DFT results

Calculations on Mn(NH3)2F2 [C2/m] with r²SCAN+U+rVV10 shifted to the HSE06 gap yield an energy at which direct absorption first reaches 1 per micrometre of 5.49 eV, a calculated energy difference ΔE (absorption onset minus band gap) of 1.11 eV, an energy at which direct absorption first reaches 10 per micrometre of 7.94 eV, an absorption coefficient at 589 nm from direct transitions of 0.00 per μm and an ideal solar cell efficiency η (thickness L = 0.5 μm, direct absorption) of 0.0 %.
Calculations on BSeF [Pm] with r²SCAN+rVV10 shifted to the HSE06 gap yield an energy at which direct absorption first reaches 1 per micrometre of 5.23 eV, a calculated energy difference ΔE (absorption onset minus band gap) of 0.85 eV, an energy at which direct absorption first reaches 10 per micrometre of 5.37 eV, an absorption coefficient at 589 nm from direct transitions of 0.00 per μm and an ideal solar cell efficiency η (thickness L = 0.5 μm, direct absorption) of 0.0 %.